First-principles data

* Hf0.6Zn0.4O0.97N0.42 on a silicon substrate: r2SCAN (remark: a learned potential made the glass; this method failed its lab check) ρ (insulator) 8.215 g/cm^3, electronic dielectric constant of the gate insulator 4.793
* Mg0.6Hf0.4O1.4 on a SiGe substrate: r2SCAN (remark: a learned potential made the glass; this method failed its lab check) ρ (insulator) 6.130 g/cm^3, electronic dielectric constant of the gate insulator 3.437